| Formula | Symmetry | Case | Method | Electron work function [eV] |
|---|---|---|---|---|
| Ge$_4$C | - | (11-20) film, ≈7-Å-thick layer, film plane {110} in the underlying cubic frame | GAM | 4.4 |
| Zr3C2 | R-3m | (11-20) surface, 9.9 Å film | DFT-LDA | 3.3 |